{"compound": "EtOH adsorbed on bare GaN(10-10)", "system": "coverage 1.01 per nm², intact", "method": "r²SCAN+rVV10", "remark": "at best metastable, as a reacted form is lower in r2SCAN+rVV10", "net Bader charge on the adsorbate [e]": -0.03, "vacuum level shift on adsorption [eV]": -0.54}
{"compound": "(Mg, Ti)-codoped w-Al0.75Sc0.25N with Mg on 8.33% and Ti on 8.33% of cation sites", "system": "stress-free, one quasi-random Al28Sc12Ti4Mg4N48 cell", "method": "GGA-PBEsol", "longitudinal sound speed along c at open circuit [km/s]": 8.25}
{"compound": "gaseous P(OH)2⁻", "system": "triplet, in loosely held pieces, anion of: dihydroxophosphorus", "method": "ωB97M-V//ωB97X-D3(BJ)", "remark": "a ground state's spin is unsure", "electronic energy of the singlet relative to the triplet [eV]": 0.06}
{"compound": "Si4O5N2 glass", "system": "one HCl molecule", "method": "transition-state theory on r²SCAN on r²SCAN+rVV10 geometries", "remark": "not checked against measurements; a learned potential made the glass; for the intact gas, which may also react with the glass; uncertain by an order of magnitude or more; a real film may be far more permeable; in some cells a lower path may be missing, or the top is approximate, as no saddle converged", "log10 of the permeability in mol/(m s Pa) (dilute gas, 25 °C, median over 5 cells)": -68.6, "log10 of the permeability in mol/(m s Pa) (dilute gas, 200 °C, median over 5 cells)": -49.1, "log10 of the permeability in mol/(m s Pa) (dilute gas, 400 °C, median over 5 cells)": -39.2, "log10 of the permeability in mol/(m s Pa) (dilute gas, 900 °C, median over 5 cells)": -29.1}
{"compound": "the Σ3 (11-1)/(-1-15)[1-10] asymmetric tilt grain boundary in rock-salt HfN", "method": "PBEsol + Landauer transport", "remark": "the same calculation in r2SCAN missed its lab check on pure metals' clean boundaries", "specific resistance [fΩ m²]": 1.75, "mean electron reflection probability (incident from the (11-1) grain) [%]": 68.1, "mean electron reflection probability (incident from the (-1-15) grain) [%]": 65.4, "Landauer conductance per area [×10¹⁵ S/m²]": 0.3821}
{"compound": "zinc blende Si0.5Ge0.5", "system": "interstitial H atom complexed with an interstitial H atom, an ordered alloy, charge 0, atom: Ge with 4 Si at 2.39 to 2.40 Å, 4.8 Å from the defect", "method": "HSE06 ΔSCF on r²SCAN geometries", "remark": "such values missed their lab check; one k-point can split like atoms by about 0.3 eV", "core-level Ge 2p binding-energy shift (relative to the perfect crystal) [eV]": -0.03}
{"compound": "a-In–Ga–Zn–O with cation ratio In:Ga:Zn = 10:1:1", "system": "O atom (bonded to 3 In and 1 Ga; 2.75 Å from the defect) at an O vacancy holding one H (charge +1; as H on metal; the missing O was bonded to 2 In, 1 Ga and 1 Zn; nearest metals In at 2.1 Å, Zn at 2.2 Å, In at 2.2 Å, Ga at 2.4 Å and In at 3.6 Å)", "method": "r²SCAN", "remark": "not checked against measurements; a learned potential made the glass; without the cell's charged background, about 0.2 eV higher per unit of positive charge; with the core hole its sign may differ", "initial-state O 1s binding-energy shift (relative to its element's mean in the defect-free film) [eV]": 0.29, "initial-state O 1s binding-energy shift (relative to the same atom without the defect) [eV]": 0.23}
{"compound": "gaseous Sn(OMe)⁺", "system": "singlet, cation of: methoxotin", "method": "ωB97X-D3(BJ)", "Sn-O distance [Å]": 1.856}